First-principles data

compound	case	method	remark	ω(O-H), harmonic stretch [1/cm]	O-H bond length [Å]	Bader charge on H [e]
low-density a-InGaZnO4 (4.75 g/cm³) with interstitial H	charge state -1, hydroxyl group, bonds O–Ga 1.96 Å, O–In 2.23 Å, O–Zn 2.25 Å, nearest H···O contact 2.69 Å	DFT-r2SCAN	a learned potential made the glass; this method's wavenumbers just missed their lab check	3689	0.969	0.57